{"formula": "Bi3B5O12", "sg": "Pnma", "xc": "HSE06", "calculated band gap [eV]": 4.70}
{"formula": "BaYBr4", "sg": "C2/c", "xc": "r2SCAN+rVV10", "wavelength (dip in reflectance) [nm]": 560, "reflectance (dip in reflectance) [%]": 8}
{"formula": "YMg3Rh8", "sg": "R3m", "xc": "r²SCAN", "interband ε2 (0.5 eV)": 68, "interband ε2 (0.75 eV)": 60, "interband ε2 (1 eV)": 61, "interband ε2 (1.25 eV)": 48, "interband ε2 (1.5 eV)": 55, "interband ε2 (2 eV)": 23}
{"formula": "Cs3Pb2Br3Cl4", "sg": "Immm", "xc": "r2SCAN+rVV10", "electron mass (along b) [m_e]": 0.11, "electron mass (along a) [m_e]": 0.94}
{"formula": "K2FeF5", "sg": "C2/m", "xc": "r2SCAN+U", "largest spin moment within a sphere [μB]": 4.03, "measured": "K2FeF5 (Pna21): ordered moment = 3 μB (for Fe, extrapolated to 0 K)"}
{"formula": "C13H10ClNO3S", "sg": "P-1", "xc": "r2SCAN+rVV10 shifted to the HSE06 gap", "refractive index at 589 nm (at 48° from a)": 1.73, "refractive index at 589 nm (at 30° from c)": 1.82, "refractive index at 589 nm (at 60° from c)": 1.97}
{"formula": "Y2AgAu", "sg": "Fm-3m", "xc": "r²SCAN", "states at Fermi level with spin-orbit coupling [per eV per atom]": 0.50}
{"formula": "Ni9GeAs2", "sg": "P4/mmm", "xc": "r²SCAN", "interband ε2 (0.5 eV)": 38, "interband ε2 (0.75 eV)": 21, "interband ε2 (1 eV)": 29, "interband ε2 (1.25 eV)": 63, "interband ε2 (1.5 eV)": 61, "interband ε2 (2 eV)": 24}